Computed values

1. β-Ga2O3 (C2/m), Ti on Ga's site, charge 0, spin 1/2, on the Ga site with 6 O at a mean 2.00 Å, about Cs symmetry, nucleus: O with 2 Ga at 1.84 Å and 1 Ti at 1.96 Å, 1.96 Å from the atom with the most spin: DD-PBE0 on HSE06 geometries isotropic ¹⁷O hyperfine coupling a 3.93 MHz, axial ¹⁷O hyperfine coupling b (A∥ = a + 2b) 0.59 MHz, quadrupole coupling eQVzz/h of ¹⁷O 5.13 MHz, net spin on the atom (in its Voronoi cell) -0.004 electrons
2. antiferrodistortive SrTiO3, substitutional Os on the Ti site (OsTi), charge 0, spin 1, about C1 symmetry, nucleus: O with 1 Ti at 1.93 Å, 1 Os at 1.99 Å and 3 Sr at 2.67 to 2.81 Å, 1.99 Å from the atom with the most spin: DD-PBE0 on HSE06 geometries (remark: some of the distortion may be the host's own) isotropic ¹⁷O hyperfine coupling a -0.43 MHz, axial ¹⁷O hyperfine coupling b (A∥ = a + 2b) -3.59 MHz, quadrupole coupling eQVzz/h of ¹⁷O -3.84 MHz, net spin on the atom (in its Voronoi cell) 0.056 electrons
3. sinoite (Si2N2O), N-Al pair (NO–AlSi), charge 0, spin 1, about C1 symmetry, nucleus: O with 2 Si at 1.62 to 1.63 Å, 5.16 Å from the atom with the most spin: PBEsol on HSE06 geometries isotropic ¹⁷O hyperfine coupling a -1.88 MHz, axial ¹⁷O hyperfine coupling b (A∥ = a + 2b) -0.40 MHz, quadrupole coupling eQVzz/h of ¹⁷O -4.97 MHz, net spin on the atom (in its Voronoi cell) 0.005 electrons
4. monoclinic HfO2, Cu-Al pair (Cu_i–Al_Hf), charge +3, spin 1/2, about C1 symmetry, nucleus: O with 1 Cu at 1.80 Å, 1 Al at 2.18 Å and 2 Hf at 2.23 to 2.36 Å, 2.61 Å from the atom with the most spin: HSE06 hybrid DFT isotropic ¹⁷O hyperfine coupling a -4.11 MHz, axial ¹⁷O hyperfine coupling b (A∥ = a + 2b) -4.96 MHz, quadrupole coupling eQVzz/h of ¹⁷O -6.92 MHz, field-gradient asymmetry η 0.37, net spin on the atom (in its Voronoi cell) 0.027 electrons, net s spin on the atom (in its PAW sphere) 0.001 electrons
5. cubic Y2O3, substitutional Zn on the Y site (ZnY), charge -2, spin 1/2, on the Y site with 6 O at a mean 2.28 Å, about C1 symmetry, nucleus: O with 1 Zn at 2.07 Å and 3 Y at 2.23 to 2.30 Å, 2.07 Å from the atom with the most spin: DD-PBE0 on HSE06 geometries (remark: this charge is never the stable one) isotropic ¹⁷O hyperfine coupling a -65.1 MHz, axial ¹⁷O hyperfine coupling b (A∥ = a + 2b) -10.8 MHz, quadrupole coupling eQVzz/h of ¹⁷O -3.01 MHz, net spin on the atom (in its Voronoi cell) 0.080 electrons
6. alpha-Al2O3 (R-3c, #167), Ga-C pair (GaAl–CO), charge +3, spin 1/2, about C1 symmetry, nucleus: O with 3 Al at 1.84 to 1.96 Å and 1 Ga at 1.91 Å, 2.58 Å from the atom with the most spin: r²SCAN on HSE06 geometries (remark: in a test radical the isotropic part was over 25% off the all-electron value) isotropic ¹⁷O hyperfine coupling a -19.0 MHz, axial ¹⁷O hyperfine coupling b (A∥ = a + 2b) -9.52 MHz
7. monoclinic ZrO2 (P21/c), Se on O's site, charge +3, spin 1/2, on the O site with 3 Zr at a mean 2.09 Å, about C1 symmetry, nucleus: O with 1 Se at 2.04 Å and 3 Zr at 2.15 to 2.35 Å, 2.04 Å from the atom with the most spin: DD-PBE0 on HSE06 geometries (remark: this charge is never the stable one) isotropic ¹⁷O hyperfine coupling a -22.5 MHz, axial ¹⁷O hyperfine coupling b (A∥ = a + 2b) -18.2 MHz, quadrupole coupling eQVzz/h of ¹⁷O -5.06 MHz, net spin on the atom (in its Voronoi cell) 0.108 electrons
8. ordered Hf0.5Zr0.5O2 (Pc, #7), Y-W pair (YZr–WHf), polar orthorhombic phase, Hf and Zr in alternate (001) planes, charge -1, spin 1, about C1 symmetry, nucleus: O with 1 W at 2.08 Å, 2 Zr at 2.14 to 2.25 Å and 1 Hf at 2.26 Å, 2.08 Å from the atom with the most spin: PBEsol on HSE06 geometries isotropic ¹⁷O hyperfine coupling a 1.13 MHz, axial ¹⁷O hyperfine coupling b (A∥ = a + 2b) 2.53 MHz, quadrupole coupling eQVzz/h of ¹⁷O -2.57 MHz, net spin on the atom (in its Voronoi cell) 0.069 electrons
9. MgO, Ti-B pair (TiMg–BMg), charge +2, spin 1/2, about C1 symmetry, nucleus: O with 1 Ti at 2.09 Å and 5 Mg at 2.11 to 2.12 Å, 2.09 Å from the atom with the most spin: r²SCAN on HSE06 geometries (remark: in a test radical the isotropic part was over 25% off the all-electron value) isotropic ¹⁷O hyperfine coupling a -2.63 MHz, axial ¹⁷O hyperfine coupling b (A∥ = a + 2b) -4.10 MHz
10. hafnon (HfSiO4), N-B pair (NO–BSi), charge -1, spin 1/2, about Cs symmetry, nucleus: O with 1 Si at 1.62 Å and 2 Hf at 2.11 to 2.25 Å, 2.88 Å from the atom with the most spin, mean of 2 alike: PBEsol on HSE06 geometries isotropic ¹⁷O hyperfine coupling a -5.47 MHz, axial ¹⁷O hyperfine coupling b (A∥ = a + 2b) -3.24 MHz, net spin on the atom (in its Voronoi cell) 0.021 electrons
11. α-quartz SiO2 (P3_221, #154), Zr-S pair (ZrSi–SO), charge +3, spin 1/2, about C1 symmetry, nucleus: O with 2 Si at 1.62 to 1.63 Å, 2.77 Å from the atom with the most spin: PBEsol on HSE06 geometries isotropic ¹⁷O hyperfine coupling a -17.7 MHz, axial ¹⁷O hyperfine coupling b (A∥ = a + 2b) -7.61 MHz, quadrupole coupling eQVzz/h of ¹⁷O -4.90 MHz, net spin on the atom (in its Voronoi cell) 0.051 electrons
12. tetragonal GeO2, substitutional Zn on the Ge site (ZnGe), charge +1, spin 3/2, about C2h symmetry, nucleus: O with 3 Ge at 1.87 to 1.92 Å, 2.54 Å from the atom with the most spin, mean of 4 alike: r²SCAN on HSE06 geometries (remark: in a test radical the isotropic part was over 25% off the all-electron value) isotropic ¹⁷O hyperfine coupling a -1.91 MHz, axial ¹⁷O hyperfine coupling b (A∥ = a + 2b) -3.18 MHz
13. rutile TiO2 (P42/mnm), Tc on Ti's site, charge +2, spin 1/2, about C2 symmetry, nucleus: O with 3 Ti at 1.87 to 2.00 Å, 4.6 Å from the atom with the most spin, mean of 4 alike: HSE06 hybrid DFT isotropic ¹⁷O hyperfine coupling a -0.88 MHz, axial ¹⁷O hyperfine coupling b (A∥ = a + 2b) -0.41 MHz, quadrupole coupling eQVzz/h of ¹⁷O 1.70 MHz, field-gradient asymmetry η 0.86, net spin on the atom (in its Voronoi cell) 0.002 electrons, net p spin on the atom (in its PAW sphere) 0.001 electrons